Calculated properties

[r²SCAN] In vacancy near where Al2O3 meets the cation-terminated (001) face of In0.5Ga0.5As, 0.3 Å deep in In0.5Ga0.5As from its bottom cation-terminated (001) interface with Al2O3 (interface 2), site with 2 As and 3 O nearest neighbors (remark: one site in one model; one charge is only metastable; the defect moves or rebonds away from this site; includes a wider rearrangement of the stack; not converged with the cell's size; the same calculation in HSE06 missed its lab check): thermodynamic charge transition level ε(+2/+1) referenced to the In0.5Ga0.5As valence band maximum = -0.82 eV